Computed values

[r²SCAN] GaAu2Mg2 in Immm, biaxial ε_∥ = +3%, (010) plane: unit cell dimension a = 4.386 Å, unit-cell parameter b = 5.463 Å, c lattice constant = 8.108 Å, density = 8.756 g cm⁻³, nearest-neighbor distance averaged over all atoms = 2.716 Å, minimum distance from Mg to its nearest neighbors = 2.885 Å